DFT results

According to rev-vdW-DF2, the reaction SiH2Cl2* → SiH2Cl* + Cl* on Co/Si-terminated CoSi(100) precovered with 3.4 CH2CHCH2 per nm² (1.17 nm² cell) (remark: this method missed its lab check on clean surfaces' barriers; the layer rearranges into a higher form than its reference, and a lower one may exist; an adsorbed state may be short-lived; it may split as it lands; the saddle has no imaginary mode on a rigid slab) has an activation barrier from the adsorbed reactant of 0.41 eV.